[DFT-PBEsol] CrRh [P4/mmm] (remark: without LO-TO splitting): highest phonon wavenumber at q = 0 (without LO–TO splitting) = 199 1/cm
[DFT-HSE06] AgLaMgGe2 [F222]: volume = 21.6 Å³ per atom